Task: estimate the DFT (r2SCAN) result for an O atom (bonded to 1 In and 3 Zn; 2.65 Å from the defect) at interstitial H (charge -1; as a hydroxyl; nearest metals Zn at 2.4 Å, Ga at 2.4 Å, Zn at 2.5 Å, In at 2.7 Å and In at 2.8 Å) in amorphous InGaZnO4 (a-InGaZnO4) (remark: such values missed their lab check; a learned potential made the glass; metals trap two of the electrons, and in HSE06 such forms are almost never as stable as charge +1).
Answer: quadrupole coupling C_Q of ¹⁷O 2.01 MHz and field-gradient asymmetry η 0.71